Calculated properties

Q: What does r²SCANh give for Li2ZnCdAs2 in P-4m2 (remark: doubtful: it includes the strain energy of another functional's geometry)?
A: The energy of mixing from LiZnAs and LiCdAs in the F-43m structure is 9.460 meV/atom.